Crystal  Symmetry  Case  Functional  Remark  Root mean square deviation (RMSD) of atomic positions from the lattice sites [Å]  Largest eigenvalue of the strain tensor relative to the volume-matched perfect crystal, in any cell, accurate to within 2 points [%]
cubic cobalt disilicide  Fm-3m  anti-site disordering, long-range order parameter 0.74, where 1 is ordered and 0 random, begun with parallel moments  DFT-PBEsol  not fully relaxed  0.18  1.3